## Ta2CN (P-6m2)
PBEsol results
formation energy from the elements: -0.82 eV atom⁻¹

## Ag2CdP2S6 (C2/c)
r²SCAN+D4 results
remark: doubtful: it includes the strain energy of another functional's geometry
formation energy from the elements: -0.45 eV atom⁻¹

## Ca3SiO (Imma)
MACE-MPA-0+D3(BJ) (machine-learned potential) results
formation energy from the elements: -1.63 eV atom⁻¹

## ordered Mg0.8Zn0.2Y (P4/mmm)
r²SCAN+SOC results
remark: doubtful: it includes the strain energy of another functional's geometry
formation energy from the elements: -0.18 eV atom⁻¹

## Ba2CuO4 (I4/mmm)
WC results
formation energy from the elements: -1.91 eV atom⁻¹

## ZrPtAl (P-62m)
PBEsol+SOC results
formation energy from the elements: -1.06 eV atom⁻¹

## TiNb2Si6 (C222)
r²SCAN results
formation energy from the elements: -0.54 eV atom⁻¹

## Ni4GeSi3 (Cmc21)
HSE06 results
formation energy from the elements: -0.47 eV atom⁻¹

## Zr2TiSiO8 (Pm)
mBEEF results
formation energy from the elements: -3.22 eV atom⁻¹

## BaCF (C2/m)
PET-MAD-S 1.6 (machine-learned potential) results
formation energy from the elements: -2.19 eV atom⁻¹

## Ti2Se (C2/m)
r²SCAN+SOC results
remark: doubtful: it includes the strain energy of another functional's geometry
formation energy from the elements: -0.90 eV atom⁻¹

## Cr2Hf2C3 (R3m)
SevenNet-l3i5 (machine-learned potential) results
remark: doubtful: it relaxed to a cell whose proportions differ from the given one's by over 8%
formation energy from the elements: -0.44 eV atom⁻¹

## Fe3Pt5Ni2 (P2/m)
MACE-MPA-0 (machine-learned potential) results
formation energy from the elements: -0.21 eV atom⁻¹

## Na2Li2SrP2 (R-3m)
r²SCAN+D3(BJ)-ATM results
formation energy from the elements: -0.85 eV atom⁻¹

## ordered ZnTe0.6Se0.4 (C2)
PBEsol results
formation energy from the elements: -0.50 eV atom⁻¹

## BaPtTe (P6_3/mmc)
PBEsol results
formation energy from the elements: -1.13 eV atom⁻¹